* DyCuPb (P63mc): DFT-HSE06 intrinsic thermopower at 300 K with a scattering rate proportional to the density of states 8 μV/K, intrinsic thermopower at 600 K with a scattering rate proportional to the density of states 21 μV/K, intrinsic thermopower at 900 K with a scattering rate proportional to the density of states 30 μV/K
* ScNbPt2Sn2 (Pmn21): r2SCAN + spin-orbit coupling (remark: The undoped crystal's own electrons and holes change the coefficient by 10 μV/K or more up to 10¹⁸ per cm³ at 600 K and up to 10¹⁹ at 900 K, and the second set's often at heavier doping and lower temperature too. Those values, of which some even have their sign reversed, hang on the gap, and on giving electrons and holes the same relaxation time. HSE06 gives these bands a gap of 0.88 eV) intrinsic thermopower at 300 K with a scattering rate proportional to the density of states -238 μV/K, intrinsic thermopower at 600 K with a scattering rate proportional to the density of states -30 μV/K, intrinsic thermopower at 900 K with a scattering rate proportional to the density of states 17 μV/K